Calculated properties

With PBEsol, we obtain for the (100) facet of tetrapalladium sulfide (space group P-421c) (10.2 Å slab) a density of states within about 0.2 eV of the Fermi level of 0.832 states/eV per atom.